{"compound": "Cd2Sn2S3Te", "space_group": "P4mm", "system": "on the lattice of Pb2Cd2S3Te", "method": "HSE06", "calculated band gap Eg [eV]": 0.00}
{"compound": "Ti2PSn", "space_group": "P63/mmc", "method": "vdW-DF2", "atomic volume [A^3/atom]": 19.6}